First-principles data

[DFT-r2SCAN] Si-doped o-ZrO2 (Pca2₁) at 12.5% of the cation sites, with the dopants layered in successive adjacent cation planes perpendicular to a, zero stress, Zr28Si4O64 supercell, single domain, axis 1 ∥ long axis, axis 3 ∥ P (fluorite reference) (remark: not checked against measurements): 31 component of the piezoelectric strain tensor d = -0.7 pm/V, 32 component of the piezoelectric strain tensor d = -3.1 pm/V, 15 component of the piezoelectric strain tensor d = -1.1 pm/V, 24 component of the piezoelectric strain tensor d = 12.7 pm/V
[a collision-limit estimate on ωB97M-V//PBE0-D3(BJ)] gas-phase reaction Y(iPr)3 → Y(iPr)2 + iPr (remark: not checked against measurements): upper-bound log10 k(p→∞) at 200 °C, with k in s⁻¹ = -8.9, upper-bound log10 k(p→∞) at 300 °C, with k in s⁻¹ = -3.9, upper-bound log10 k(p→∞) at 400 °C, with k in s⁻¹ = -0.4
[transition-state theory on HSE06-D3(BJ)//r2SCAN+rVV10] a-Si3N4 slab terminated by NH2 (4.3 nm⁻²) and NH (4.3 nm⁻²), reaction N-H* + Ru(EtCp)2 → N-Ru(EtCp)* + EtCpH (Ru(EtCp)2 = bis(ethylcyclopentadienyl)ruthenium) at a full inhibitor layer of 2,2,6,6-tetramethyl-3,5-heptanedione (enol) (bound by Hthd + NH2* → C11H19O2* + NH3; 1.7 per nm²), less one molecule per cell,, A = 1.16 nm², P = 10 Pa (remark: not checked against measurements; its edge-sharing tetrahedra may be unusually reactive; one patch of a glass that a learned potential made; the reference layer relaxed to a lower form; the slab has a lower form; with estimated vibrations): lg(k_rev/s⁻¹), T = 250 °C = 7.7, Arrhenius activation energy for product desorption into the gas phase at 250 °C = 1.49 eV, log10[k_des(product) (s⁻¹)] at 250 °C = 4.1
[CCSD(T)//ωB97X-D3(BJ)] gaseous Rh(CO)(N2), name: carbonyl(dinitrogen)rhodium (remark: not checked against measurements): vertical IP = 7.77 eV, first adiabatic ionization energy = 7.70 eV, EA (vertical) = 1.43 eV, vertical detachment energy (VDE) of the anion = 2.06 eV